Simulation summary

## Tm$_2$Ru$_3$Al intermetallic in No. 194
r²SCAN results
formation energy: -0.54 eV per atom

## Nd2O2(O2) in C2/m
r²SCAN results
formation energy: -3.09 eV per atom

## rubidium mercury selenide (Rb$_2$HgSe) in No. 225
r²SCAN+rVV10 results
formation energy: -0.92 eV per atom

## La2BeNiO6 in Fm-3m
r²SCAN results
formation energy: -2.68 eV per atom

## chromium oxide (CrO$_3$) in No. 40, no spin
r²SCAN results
formation energy: -1.64 eV per atom
measured: CrO3 (orthorhombic, Ama2): formation enthalpy -589.5 kJ/mol (298 K)

## Cs2KMnO4 in P2_1/m
r²SCAN+U results
formation energy: -1.81 eV per atom

## KHg$_3$ intermetallic in No. 223
r²SCAN results
formation energy: -0.18 eV per atom
measured: KHg3 (phase not stated): formation enthalpy -20 kcal/mol (298 K)

## strontium iridium germanide (SrIr$_3$Ge$_2$) in No. 191
r²SCAN results
formation energy: -0.56 eV per atom